We ran r2SCAN on F at the fcc Cu Σ17(410)[001] symmetric tilt grain boundary (substituting on the most compressed Cu site, one solute atom per 0.79 nm²) (remark: this method missed its lab check) and found that its segregation energy relative to a substitutional site in bulk Cu (negative = favorable segregation) is -0.72 eV.